Computed values

| crystal | system | method | remark | initial-state chemical shift of the Ga 1s binding energy from its mean in the defect-free film [eV] | Ga 1s binding energy shift in the initial-state approximation, relative to the same atom without the defect [eV] |
|---|---|---|---|---|---|
| melt-quenched amorphous InGaZnO4 (quench rate 270 K/ps) | Ga atom (bonded to 4 O; 3.18 Å from the defect) at interstitial H (charge +1; as a hydroxyl; nearest metals Zn at 2.6 Å, Ga at 2.7 Å, In at 2.7 Å, Zn at 2.7 Å and Zn at 2.8 Å) | r2SCAN | not checked against measurements; a learned potential made the glass; without the cell's charged background, about 0.2 eV higher per unit of positive charge; with the core hole its sign may differ | 0.05 | 0.18 |